Calculated properties

- trigonal As2GaIn2P [P3m1, no. 156], indium-site magnesium (MgIn) (next to 3 As and 1 P), 1 in 8: LDA (remark: doubtful: it includes the strain energy of another functional's geometry) substitution energy 0.0 eV
- rhombohedral AlCu [R-3m, no. 166], aluminum-site zinc (ZnAl), 1 in 16: PBE substitution energy 0.2 eV
- trigonal InN6Sc5 [P-3m1, no. 164], indium-site silicon (SiIn), 1 in 4: rev-vdW-DF2 (remark: doubtful: it includes the strain energy of another functional's geometry) substitution energy -1.1 eV
- triclinic Bi2Sb2Se3Te3 [P-1, no. 2], selenium-site phosphorus (PSe) (3-fold site), 1 in 9: LDA (remark: doubtful: it includes the strain energy of another functional's geometry) substitution energy 1.3 eV
- monoclinic HfS8Sn3 [Cm, no. 8], tin-site bismuth (BiSn) (site 3 of 3), 1 in 6: PBE (remark: doubtful: it includes the strain energy of another functional's geometry) substitution energy 1.0 eV
- monoclinic AlAs5Ga2In2 [Cm, no. 8], indium-site lead (PbIn) (site 1 of 2), 1 in 6: PET-MAD-S 1.6 (machine-learned potential) substitution energy 1.3 eV
- monoclinic selenium [C2, no. 5], arsenic on a lattice site (AsSe) (site 2 of 2), under +2% of biaxial strain in the (11-20) plane, 1 in 24: r2SCAN (remark: doubtful: it includes the strain energy of another functional's geometry) substitution energy 0.3 eV
- hexagonal C2SiTa [P63mc, no. 186], tantalum-site indium (InTa), 1 in 8: MACE-MPA-0 (machine-learned potential) substitution energy 1.8 eV
- tetragonal FH2In [P4/mmm, no. 123], fluorine-site oxygen (OF), 1 in 8: PBEsol substitution energy 2.8 eV
- tetragonal InN4Y3 [I4/mmm, no. 139], indium-site lead (PbIn), 1 in 4: r2SCAN+SOC (remark: doubtful: it includes the strain energy of another functional's geometry) substitution energy 1.8 eV
- KBr [Pm-3m], Cl substituting for Br, 1 in 16: LDA (remark: doubtful: it includes the strain energy of another functional's geometry) substitution energy -0.1 eV
- hexagonal As2HfZr [P-6m2, no. 187], arsenic-site tin (SnAs) (next to 6 Zr), 1 in 16: MACE-MPA-0 (machine-learned potential) substitution energy 1.4 eV
- rock salt yttrium monoselenide [Fm-3m, no. 225], selenium-site sulfur (SSe), 1 in 16: PBE substitution energy -0.5 eV
- monoclinic Al3Ga4Sb7 [Cm, no. 8], antimony-site arsenic (AsSb) (site 1 of 7), 1 in 21: PBE (remark: doubtful: it includes the strain energy of another functional's geometry) substitution energy -0.4 eV
- hexagonal Mg2O8Zr3 [P63mc, no. 186], zirconium-site tantalum (TaZr), 1 in 6: MACE-MPA-0 (machine-learned potential) substitution energy 1.2 eV
- orthorhombic C4Hf7N4Ti [Pmm2, no. 25], hafnium-site zirconium (ZrHf) (site 5 of 5), 1 in 14: PET-OMat-S (machine-learned potential) substitution energy 0.1 eV
- rhombohedral Ge2SeTe [R3m, no. 160], tellurium-site iodine (ITe) (site 2 of 2), 1 in 8: revPBE substitution energy 0.8 eV
- orthorhombic MoPt2Si3 [Pmc21, no. 26], silicon-site aluminum (AlSi) (next to 1 Mo, 5 Pt and 2 Si), 1 in 12: r2SCAN+SOC (remark: doubtful: it includes the strain energy of another functional's geometry) substitution energy -0.4 eV
- rhombohedral Mo4W3 [R3m, no. 160], tungsten-site tantalum (TaW) (next to 4 Mo and 4 W), 1 in 12: PBEsol substitution energy -0.5 eV
- trigonal CGeSi2 [P3m1, no. 156], germanium-site phosphorus (PGe), 1 in 9: PBEsol substitution energy -0.8 eV
- tetragonal GeIrPd [P4/nmm, no. 129], germanium-site aluminum (AlGe), 1 in 8: PET-MAD-S 1.6 (machine-learned potential) substitution energy -0.6 eV
- hexagonal NSc3Te3 [P-62m, no. 189], nitrogen-site sulfur (SN), 1 in 4: PBE+D2 (remark: doubtful: it includes the strain energy of another functional's geometry) substitution energy 0.5 eV
- orthorhombic titanium orthosilicate [Cmmm, no. 65], silicon-site silver (AgSi), 1 in 4: SevenNet-0 (machine-learned potential) substitution energy 9.9 eV
- tetragonal bismuth oxysulfide [I4/mmm, no. 139], oxygen-site phosphorus (PO), 1 in 10: SCAN (remark: doubtful: it includes the strain energy of another functional's geometry) substitution energy 5.5 eV
- hexagonal FH4N [P63mc, no. 186], nitrogen-site silicon (SiN), 1 in 6: PBEsol (remark: doubtful: it includes the strain energy of another functional's geometry) substitution energy 6.7 eV
- rhombohedral CoMn2NiSb2 [R3m, no. 160], antimony-site lead (PbSb) (next to 3 Co and 1 Ni), 1 in 8: MACE-MPA-0 (machine-learned potential) substitution energy 1.5 eV
- orthorhombic Pb4SSe2Te [Pmmm, no. 47], sulfur-site bromine (BrS), 1 in 4: r2SCAN (remark: doubtful) substitution energy 0.1 eV
- HfSSe, I substituting for Se (site 1 of 3) in a sheet, 1 in 9: LDA substitution energy -0.1 eV
- triclinic Al5As2PSb2 [P1, no. 1], arsenic-site germanium (GeAs) (site 1 of 2), 1 in 6: PET-OMat-S (machine-learned potential) substitution energy 1.3 eV
- hexagonal MoS4Ti [P-6m2, no. 187], sulfur-site bismuth (BiS) (next to 3 Ti), 1 in 16: PBE (remark: doubtful: it includes the strain energy of another functional's geometry) substitution energy 1.5 eV
- hexagonal GaInS2 [P-6m2, no. 187], gallium-site tin (SnGa), 1 in 8: MS2 (remark: doubtful: it includes the strain energy of another functional's geometry) substitution energy 1.8 eV
- tetragonal As2BaCuZn [I-4m2, no. 119], barium-site cesium (CsBa), 1 in 5: PBE substitution energy 2.1 eV